DFT results

crystal & space group & case & theory & remark & result \\
\hline
C$_{16}$H$_{10}$O$_{4}$S$_{10}$ & P-1 & - & HSE06+D3(BJ) & - & lowest Γ-point phonon frequency excluding acoustic modes (imaginary reported as negative) 28.38 cm⁻¹ \\
Mg$_{2}$Pb$_{2}$ZnSe$_{5}$ & Imm2 & - & PBEsol & - & ρ 5.141 g/cc; ⟨d$_{NN}$⟩ 2.621 Å; a 4.287 Å; length of lattice vector b 4.303 Å; c 32.33 Å; ⟨d$_{NN}$⟩ (Pb site, 4-fold coordination) 2.918 Å \\
Np$_{2}$Te$_{5}$ & P4$_{2}$/nmc & uniaxial strain ε = +1% along [110] & PBEsol & - & mean strain normal to the load axis -0.365 % \\
CuNi$_4$Nd & Cmmm, #65 & +1.5% (001) biaxial strain, out-of-plane dimension fixed & PBEsol & doubtful: the cells may be in different spin or electronic states, so their differences needn't come from the stated change & min. Nd–1NN distance 2.788 Å \\